DFT results

We ran r²SCAN+rVV10 with HSE06 band edges on Bi(0001) on La2O3(0001) (A-type sesquioxide structure) and found that its barrier height Φ_Bn is 2.74 eV.

We ran r²SCAN+rVV10 on cubic HfO2(110) (distorted by relaxation) on a NiAl(110) substrate (remark: this method missed its lab check) and found that its film material's bulk k-value (static, out-of-plane) is 31.9 and its bulk-crystal electronic permittivity of the film material in the film's out-of-plane direction is 4.93.